{"formula": "TeO₃", "sg": "R-3c, No. 167", "xc": "the Bethe-Salpeter equation (on r²SCAN's bands)", "S_1 exciton binding energy (BSE) [eV]": 0.317, "energy of the lowest singlet exciton relative to the lowest triplet [meV]": 124.0, "splitting between the lowest singlet and the first non-dark singlet [meV]": 186}
{"formula": "sodium calcium nitride (NaCa₂N)", "sg": "R3m, No. 160", "xc": "r²SCAN", "E_form [eV per atom]": -0.67}
{"formula": "PbSn(BO₃)₂", "sg": "R-3, No. 148", "xc": "HSE06", "lattice contribution to the thermal conductivity at 300 K, maximum over all directions (Boltzmann transport, HSE06) [W/m-K]": 4.88}
{"formula": "η-Mn3N2", "sg": "I4/mmm", "case": "(114) surface", "xc": "r²SCAN", "surface energy γ [J/m^2]": 1.66}
{"formula": "lanthanum rhodium germanide (LaRh₂Ge₂)", "sg": "I4/mmm, No. 139", "xc": "r²SCAN", "volume per atom [Å^3/atom]": 18.7}
{"formula": "copper zinc tungsten oxide (CuZnW₂O₈)", "sg": "P1, No. 1", "xc": "r²SCAN+U", "shear modulus [GPa]": 53, "E-modulus [GPa]": 140}
{"formula": "K3V3O8", "sg": "P-3m1", "xc": "r²SCAN, with HSE06's ε∞", "highest zone-centre vibrational frequency including the LO shift [cm⁻¹]": 1011}
{"formula": "iridium silicide (Ir₃Si)", "sg": "I4/mcm, No. 140", "case": "(103) face", "xc": "r²SCAN", "vacuum work function [eV]": 5.03}
{"formula": "half-Heusler TaRuSb", "xc": "r²SCAN", "total magnetic moment per atom [μB per atom]": 0.00}
{"formula": "chalcopyrite AgGaSe₂", "xc": "AMSET without the carriers' screening of phonons (r²SCAN's bands fitted to HSE06's, with spin-orbit coupling)", "μ_e (n = 10¹⁹ cm⁻³, 600 K, AMSET) [cm² V⁻¹ s⁻¹]": 153}
{"formula": "Sr₂ZnTeO₆", "sg": "C2/m, No. 12", "xc": "r²SCAN", "E_form [eV per atom]": -2.25}
{"formula": "magnesium cadmium telluride (MgCd₂Te₃)", "sg": "Cc, No. 9", "xc": "r²SCAN+rVV10", "lattice thermal conductivity along the most conductive direction at 300 K (BTE, r2SCAN) [W/m-K]": 3.82}
{"formula": "double perovskite La₂MgMnO₆(112) surface", "xc": "r²SCAN+U", "surface energy γ [J/m^2]": 1.38}
{"formula": "Ca2GeO4", "sg": "Cmc21", "xc": "r²SCAN0", "calculated E_g [eV]": 6.46}
{"formula": "BaDy2O4", "sg": "Pnma", "xc": "r²SCAN", "lattice thermal conductivity along the most conductive direction at 300 K (BTE, r2SCAN) [W/m-K]": 9.18}
{"formula": "K₃Nb(O₂)₄", "sg": "I-42m, No. 121", "xc": "DD-r²SCANH with spin-orbit coupling", "calculated E_g [eV]": 7.01}
{"formula": "cubic Laves phase ZrW₂(110) surface", "xc": "r²SCAN", "surface energy γ [J/m^2]": 3.19}
{"formula": "Ta-Co-Al compound Ta₂CoAl₈", "sg": "P4/mmm, No. 123", "xc": "r²SCAN", "shear modulus [GPa]": 79, "E-modulus [GPa]": 200}
{"formula": "Zn₂NiSeO₆", "sg": "C2/c, No. 15", "xc": "HSE06", "cutoff MFP giving half of the total lattice thermal conductivity at 300 K by the BTE with the HSE06 hybrid functional [nm]": 138.3, "Γ_4ph/Γ_total of heat-carrying modes (300 K, BTE, HSE06) [%]": 4.7}
{"formula": "SrLaMgRuO₆", "sg": "Pc, No. 7", "xc": "HSE06", "remark": "without scattering by spins", "HSE06 lattice thermal conductivity in the a direction at 300 K from the phonon BTE [W/m-K]": 3.62, "lattice contribution to the thermal conductivity along b at 300 K (Boltzmann transport, HSE06 hybrid functional) [W/m-K]": 3.15, "c-axis lattice thermal conductivity at 300 K from the Boltzmann transport equation with HSE06 [W/m-K]": 3.62, "average isotopically pure lattice thermal conductivity at 300 K (BTE, HSE06) [W/m-K]": 3.48, "lattice contribution to the thermal conductivity at 300 K, maximum over all directions (Boltzmann transport, HSE06) [W/m-K]": 3.65}
{"formula": "magnesium mercury zinc telluride (MgHg₂ZnTe₄)", "sg": "I-4, No. 82", "case": "temperature: 300", "xc": "Boltzmann equation in PET-MAD, on a structure that the potential relaxed and DFT didn't", "direction-averaged lattice thermal conductivity at 300 K from the phonon BTE with a machine-learning interatomic potential [W/m-K]": 1.33, "highest principal lattice thermal conductivity at 300 K from the Peierls–Boltzmann equation with a machine-learned force field [W/m-K]": 1.39, "lattice thermal conductivity along the least conductive direction at 300 K (BTE, machine-learned potential) [W/m-K]": 1.30, "ratio of largest to smallest principal lattice thermal conductivity at 300 K from the phonon Boltzmann equation with a machine-learnt potential": 1.06, "orientation-averaged phonon thermal conductivity at 300 K excluding phonon-isotope scattering (BTE with MLIP force constants) [W/m-K]": 1.34, "average phonon linewidth as a percentage of frequency at 300 K from a BTE calculation with a machine learning potential (MLP) [%]": 3.10}
{"formula": "rubidium molybdenum bromide (RbMoBr₆)", "sg": "R-3m, No. 166", "xc": "r²SCAN+U+rVV10", "bulk modulus [GPa]": 15}
{"formula": "indium telluride (In₃Te₂)", "sg": "R-3m, No. 166", "xc": "r²SCAN+rVV10", "density [g/cm³]": 5.83, "E_hull (compound itself excluded from the hull) [meV/atom]": 123, "E_coh [eV per atom]": 2.82, "electronic DOS g(E_F) [per eV per atom]": 0.39}
{"formula": "thulium tantalum boride (TmTaB₄)", "sg": "Pbam, No. 55", "xc": "r²SCAN", "second-largest principal plasma energy ħω_p as a fraction of the largest": 0.71, "solar absorptance of a flat surface [%]": 52, "luminous transmittance in daylight (10 nm film) [%]": 27, "plasmonic quality factor −ε_1/ε_2 at 633 nm": 0.00, "reflectance R at λ = 633 nm [%]": 45, "633 nm reflectivity contrast between light polarizations [points]": 1}
{"formula": "hafnium zirconium nitride (Hf₄ZrN₅)", "sg": "R3m, No. 160", "xc": "r²SCAN with the coupling to phonons", "γ (r2SCAN) [mJ/(mol K²)]": 16.23}
{"formula": "Zr2N", "sg": "P42/mnm", "xc": "r²SCAN", "electrical resistivity of a square nanowire 8 nm wide at 300 K (r2SCAN, with any SOC correction) [μΩ-cm]": 22.3, "electron transport relaxation time τ_tr at 300 K (Drude model, r2SCAN, incl. any SOC correction) [fs]": 11.3, "phonon-limited resistivity at 77 K from the Ziman formula (r2SCAN, including any spin-orbit correction) [μΩ-cm]": 2.68, "plasma energy ħω_p calculated with r2SCAN, including any SOC shift [eV]": 3.98, "(1/ρ)(dρ/dT) of the phonon-limited resistivity at 300 K in r2SCAN with any SOC correction [% per K]": 0.420, "r2SCAN electrical resistivity anisotropy ratio (max/min, including any SOC correction)": 2.82}
{"formula": "lutetium selenide (LuSe₂)", "sg": "C2/m, No. 12", "case": "temperature: 300", "xc": "Boltzmann equation in the hybrid HSE06", "mean phonon thermal conductivity at 300 K from Boltzmann transport with the HSE06 hybrid functional [W/m-K]": 3.84, "lattice thermal conductivity along the least conductive direction at 300 K (BTE, HSE06) [W/m-K]": 1.39, "κ_L anisotropy (max/min) at 300 K from the HSE06 phonon BTE": 3.89, "mode-averaged relative phonon linewidth ⟨Γ/ω⟩ (HSE06 + BTE, 300 K) [%]": 1.60, "HSE06 BTE fraction of phonon thermal conductivity arising from intermode tunneling at 300 K [%]": 1.96}
{"formula": "Ca-Ag compound Ca₅Ag₃", "sg": "I4/mcm, No. 140", "case": "(105) face", "xc": "r²SCAN", "remark": "perhaps lowered by a distortion", "surface energy γ [J/m^2]": 0.64}
{"formula": "strontium niobium oxide (Sr₁₄Nb₆O₂₉)", "sg": "P1, No. 1", "xc": "a learned potential, harmonic, on a structure that the potential relaxed and DFT didn't", "lowest Γ-point optical phonon frequency from a machine-learned potential (negative if imaginary) [cm⁻¹]": 28, "ω_max(Γ) (MLIP, no LO-TO splitting) [cm⁻¹]": 808, "MLIP-predicted frequency of the softest cell-doubling mode (negative for an unstable mode) [cm⁻¹]": -24, "frequency of the most unstable phonon mode with a machine-learned interatomic potential (negative, or 0 if all modes are stable) [cm⁻¹]": -24, "MLIP maximum phonon frequency [cm⁻¹]": 814}
{"formula": "cubic perovskite SrTiO₃", "xc": "r²SCANh", "high-frequency relative permittivity": 5.23, "lowest optical phonon frequency ω_opt(Γ) [cm⁻¹]": -85, "highest zone-centre vibrational frequency including the LO shift [cm⁻¹]": 788, "expt.": "electronic permittivity 5.2 (perovskite)"}
{"formula": "Sc₂(SO₄)₂(SeO₄)", "sg": "Pc, No. 7", "xc": "r²SCAN+rVV10", "total magnetic moment per atom [μB per atom]": 0.00}
{"formula": "silver magnesium gallium selenide (AgMg₂GaSe₄)", "sg": "I-42m, No. 121", "xc": "r²SCAN", "phononic thermal conductivity κ_ph parallel to the crystallographic a axis at 300 K from the BTE at the r2SCAN level [W/m-K]": 2.55, "BTE-calculated b-direction phonon thermal conductivity κ_ph at 300 K in r2SCAN [W/m-K]": 2.55, "lattice thermal conductivity along the c axis at 300 K (BTE, r2SCAN) [W/m-K]": 2.44, "phonon mean-free-path at a normalised accumulated thermal conductivity of 0.5 at 300 K (Peierls–Boltzmann equation, r²SCAN) [nm]": 67.4, "isotopically pure average lattice thermal conductivity at 300 K (r2SCAN, BTE) [W/m-K]": 2.56, "four-phonon (4ph) share of scattering among the phonons responsible for heat transport at 300 K from the Peierls–Boltzmann equation in r2SCAN [%]": 24.3}